Calculated properties

formula & space group & system & functional & remark & result \\
\hline
YNiSn & P-62m & (10-10) surface, 12.5 Å film & r2SCAN meta-GGA & - & DOS near E$_{F}$ (about ±0.2 eV) 0.614 states/eV per atom \\
Ga1 Pd2 Rh1 Sc4(10$\bar{1}$0) surface & R$\bar{3}$m & d$_{slab}$ = 5.3 Å & DFT (PBEsol) & - & DOS near E$_{F}$ (about ±0.2 eV) 0.862 states/eV per atom \\
C1 Se5 Y6(010) surface & C2/m & d$_{slab}$ = 5.9 Å & HSE06 hybrid DFT & - & DOS near E$_{F}$ (about ±0.2 eV) 0.475 states/eV per atom \\
As2 F2 O1 Sr2 Ti2 & I4/mmm & - & r²SCAN+SOC & - & DOS near E$_{F}$ (about ±0.2 eV) 0.380 states/eV per atom \\
N5 Ta4 & - & film with its surfaces parallel to the (100) planes, about 14 Å thick, with carbon in place of the outermost nitrogen & HSE06 hybrid DFT & - & DOS near E$_{F}$ (about ±0.2 eV) 0.210 states/eV per atom \\
Br1 I1 Sc1 & P2$_{1}$/m & 2D form, 2 layers thick & HSE06+D3(BJ) & doubtful: the cells may differ in a second way, such as a distortion that only some of them made, so their differences needn't come from the stated change & DOS near E$_{F}$ (about ±0.2 eV) 0.530 states/eV per atom \\
Sc3RuPt2 & P-3m1 & - & r2SCAN meta-GGA & - & DOS near E$_{F}$ (about ±0.2 eV) 0.571 states/eV per atom \\
Ge1 Sc1(001) surface & Pnma & d$_{slab}$ = 8.1 Å & WC & - & DOS near E$_{F}$ (about ±0.2 eV) 0.936 states/eV per atom \\
Ru5Ni & R32 & (10-10) surface, 5.3 Å film & r2SCAN meta-GGA & - & DOS near E$_{F}$ (about ±0.2 eV) 1.524 states/eV per atom \\
Ag1 Al5(10$\bar{1}$0) surface & P$\bar{3}$m1 & d$_{slab}$ = 7.4 Å & DFT-LDA & doubtful & DOS near E$_{F}$ (about ±0.2 eV) 0.364 states/eV per atom \\
Cu1 Pd3 Zn1(010) surface & Cmcm & d$_{slab}$ = 8.3 Å & HSE12s & - & DOS near E$_{F}$ (about ±0.2 eV) 0.314 states/eV per atom \\
Co3 Fe1 Pd3(010) surface & Imm2 & d$_{slab}$ = 3.5 Å & HSE06 hybrid DFT & - & DOS near E$_{F}$ (about ±0.2 eV) 0.296 states/eV per atom; spin polarisation near the Fermi level -10.43 %; largest on-site spin moment 3.378 μB \\
LaRhGe2 & Cmcm & (001) surface, 8.7 Å film & r2SCAN meta-GGA & - & DOS near E$_{F}$ (about ±0.2 eV) 0.607 states/eV per atom \\
As2 Ga1 In2 Sb1(10$\bar{1}$0) surface & P$\bar{3}$m1 & d$_{slab}$ = 13.6 Å & v2-sregTM & - & DOS near E$_{F}$ (about ±0.2 eV) 0.548 states/eV per atom \\
Y4Ir2Pd & R-3m & - & DFT (PBEsol) & - & DOS near E$_{F}$ (about ±0.2 eV) 0.497 states/eV per atom; VRH shear modulus G 40.32 GPa; VRH Young's modulus 107.2 GPa; elastic constant C$_{11}$ 155.9 GPa; elastic constant C$_{12}$ 77.76 GPa; elastic constant C$_{13}$ 82.48 GPa \\
La2 Ni3 Si2(110) surface & C2/m & d$_{slab}$ = 10.4 Å & SCAN+rVV10 & - & DOS near E$_{F}$ (about ±0.2 eV) 0.677 states/eV per atom \\